Simulation summary

BaZn2InSn (space group P4/nmm, No. 129), (100) face, 4.6 Å thick layer by hybrid DFT (HSE06) => calculated VBM–CBM gap 0.0 eV
Ga4NPAs2 (space group I-42m) by HISS => calculated VBM–CBM gap 1.4 eV
LaYNi4Sn2 (space group P-6m2, No. 187), (11-20) face, 6.5 Å thick layer by hybrid DFT (HSE06) => calculated VBM–CBM gap 0.0 eV
SrMg2InSn (space group I4mm, No. 107), (100) face, 7.0 Å thick layer by DFT-PBEsol => calculated VBM–CBM gap 0.0 eV
L12 TiCo3 (space group Pm-3m), (311) surface, 6.4 Å film by DFT-PBEsol => calculated VBM–CBM gap 0.0 eV
LaNiCuSi2 (space group P4/nmm, No. 129), (100) face, 4.1 Å thick layer by PBEsol+DMFT => calculated VBM–CBM gap 0.0 eV
La2Fe3 (space group P-3m1, No. 164), (10-10) face, 3.5 Å thick layer by PBEsol+SOC => calculated VBM–CBM gap 0.0 eV
TiNb2C2 (space group C2/c, No. 15) by hybrid DFT (HSE06) => calculated VBM–CBM gap 0.0 eV
CsRbPtC2 (space group P3m1, No. 156) by hybrid DFT (HSE06) => calculated VBM–CBM gap 1.9 eV
HfGeO4 (space group P-421m), (100) surface, 4.6 Å film by hybrid DFT (HSE06) => calculated VBM–CBM gap 4.6 eV
Sc4Pd2Ag, (0001)-oriented film, film thickness ~15 Å, plane indexed on the ordered lattice by optB88-vdW => calculated VBM–CBM gap 0.0 eV
TiVC2 (space group P63/mmc), (11-20) surface, 7.4 Å film by hybrid DFT (HSE06) => calculated VBM–CBM gap 0.0 eV